{"compound": "GaAl₂P₃", "space_group": "C222₁", "method": "DFT-PBEsol", "energy relative to the C222 order [meV/atom]": -0.045}